Computed values

According to PBEsol, Pd replacing Pt (Pd_Pt) in ScPtGe in Pnma (substitution level 1/8) has an energy of substitution of 0.42 eV.
At the HSE06 level, Pd substituting for Al in rhombohedral LaAlO3 in R-3c (1 in 8) (remark: doubtful: it includes the strain energy of another functional's geometry) shows an energy of substitution of 8.57 eV.
At the r2SCAN+rVV10 level, Pb replacing Bi (Pb_Bi) in Bi2O2Te in I4/mmm (substitution level 1/10) (remark: doubtful: it includes the strain energy of another functional's geometry) shows an energy of substitution of -0.09 eV.
According to r2SCAN, Pd substituting for Ni (next to 4 Co and 4 Ni) in Y2Co5Ni5 in Pmmm (1 in 10) has an energy of substitution of -0.50 eV.
At the rVV10 level, Nb replacing vanadium (Nb_V) (next to 6 Se) in Hf3V2Se9Te in P3m1 (substitution level 1/6) shows an energy of substitution of -0.61 eV.
According to SevenNet-0+D3(BJ) (machine-learned potential), As replacing O (As_O) (next to 1 Te) in γ-TeO2 (substitution level 1/16) (remark: doubtful: it relaxed to a cell whose proportions differ from the given one's by over 8%) has an energy of substitution of 3.81 eV.
At the PBEsol level, Si substituting for Sb in Y2Sb in I4/mmm (1 in 10) shows an energy of substitution of 0.85 eV.
According to PBEsol, Ga replacing Co (Ga_Co) (next to 12 Co) in Co7Al in Fm-3m (substitution level 1/28) has an energy of substitution of -0.56 eV.
At the LAK level, Sb replacing Pb (Sb_Pb) in PbCdSn2Te4 in P2/m (substitution level 1/4) (remark: doubtful: it includes the strain energy of another functional's geometry) shows an energy of substitution of 1.21 eV.
At the PBEsol level, Mo replacing Ta (Mo_Ta) in ZrTaIr2Si2 in P21/m (substitution level 1/4) shows an energy of substitution of 0.70 eV.
According to r2SCAN, Sb replacing Se (Sb_Se) (site 2 of 2) in ordered ZnSe0.5Te0.5 in Pmm2 (substitution level 1/6) (remark: doubtful) has an energy of substitution of 2.30 eV.
At the PET-OMat-S (machine-learned potential) level, In replacing Nb (In_Nb) in NbS in P-3m1 (substitution level 1/18) shows an energy of substitution of 2.46 eV.
According to optB88-vdW, Ga substituting for Pd in Cs2PdTe2 in Pbam (1 in 8) has an energy of substitution of 0.97 eV.
At the HSE06 level, Bi replacing Ge (Bi_Ge) in Ni5GeSi in P4/mmm (substitution level 1/4) shows an energy of substitution of 1.56 eV.
At the HSE06 level, vanadium replacing Ti (site 1 of 3) in ZrTi3Pt4Si4 in Pm (substitution level 1/6) (remark: doubtful: it includes the strain energy of another functional's geometry) shows an energy of substitution of 0.67 eV.
According to r2SCAN, Sn replacing Bi (Sn_Bi) in CsKPb2Bi2 in Cm (substitution level 1/12) has an energy of substitution of 0.50 eV.
At the r2SCAN level, Ta replacing Pb (Ta_Pb) in rock-salt PbSe in Fm-3m (substitution level 1/16) shows an energy of substitution of 2.62 eV.
At the SevenNet-l3i5 (machine-learned potential) level, P substituting for C in Zr2TiC in P-6m2 (1 in 8) shows an energy of substitution of -0.16 eV.
According to r2SCAN+D3(BJ), Cu substituting for Au (next to 4 Ag and 8 Au) in Au5Ag4 in I4/mmm (1 in 15) has an energy of substitution of 0.26 eV.
At the r2SCAN+rVV10 level, P substituting for S (site 1 of 3) in Pb5SnS3Se3 in Pmm2 (1 in 12) (remark: doubtful) shows an energy of substitution of 1.56 eV.
At the r2SCAN+D3(BJ) level, Pb replacing Al (Pb_Al) (site 2 of 4) in GaAl4BP6 in P1 (substitution level 1/8) (remark: doubtful: it includes the strain energy of another functional's geometry) shows an energy of substitution of 2.64 eV.
According to HSE06, Sb replacing Zn (Sb_Zn) in CdZnGeO4 in Imma (substitution level 1/4) (remark: doubtful: it includes the strain energy of another functional's geometry) has an energy of substitution of 3.50 eV.
According to r2SCAN+rVV10, In substituting for Ge in GeAs2Te4 in R-3m (1 in 4) has an energy of substitution of -0.48 eV.
According to LDA, Ir replacing Zr (Ir_Zr) in Ruddlesden-Popper Ba2ZrO4 in I4/mmm (substitution level 1/5) (remark: doubtful: it includes the strain energy of another functional's geometry) has an energy of substitution of 7.98 eV.